Compound	Symmetry	Case	Functional	Remark	Principal ¹⁴N hyperfine value (smallest in size) [MHz]	Principal ¹⁴N hyperfine value (middle in size) [MHz]	Principal ¹⁴N hyperfine value (largest in size) [MHz]	Core-polarization part of the isotropic ¹⁴N hyperfine coupling [MHz]
wurtzite AlN	#186	Ca–Mg defect pair (CaAl–MgAl), charge +1, spin 3/2, about Cs symmetry, nucleus: N with 3 Al at 1.90 to 1.95 Å and 1 Ca at 2.23 Å, 3.76 Å from the atom with the most spin, mean of 2 alike	HSE06	a state with opposed spins is lower; the ground state is unsure	-4.21	-4.27	31.2	-11.7
wurtzite GaN	-	Au substitutional on Ga (AuGa), charge 0, spin 1, about Cs symmetry, nucleus: N with 3 Ga at 1.93 to 1.95 Å and 1 Au at 2.20 Å, 2.2 Å from the atom with the most spin, mean of 2 alike	HSE06	the ground state is unsure	7.14	8.28	37.4	-10.5
hexagonal BN	-	Mg–H defect pair (Mg_B–H_i), at the measured lattice, charge -1, spin 1/2, about Cs symmetry, nucleus: N with 3 B at 1.44 to 1.49 Å, 4.17 Å from the atom with the most spin, mean of 2 alike	HSE06	this charge is never the stable one	0.61	0.61	1.03	-0.02